First-principles data

[r2SCAN] cubic Cd3Na in Fm-3m: magnetic moment = 0.0 μB/atom
[r2SCAN] hexagonal Cd3LaAs3 in P63/mmc: density = 6.27 g cm⁻³, energy above the convex hull of competing phases = -15 meV atom⁻¹, energy of cohesion = 2.94 eV/atom